DFT results

Compound; Symmetry; System; Functional; Result
trigonal CoAu2CuSn4; P3m1; -; DFT-r2SCAN; "a 4.140 Å; lattice parameter c 10.79 Å"
Ta2SnO6; C2/c; V substituting for Ta, 25% V; DFT-HSE06; "a 17.04 Å; b lattice parameter 4.832 Å; lattice parameter c 5.521 Å; doped-site bond distance d_avg, averaged over the 6 nearest neighbours 1.935 Å; ΔV/V (per-atom volumes) -2.855 %"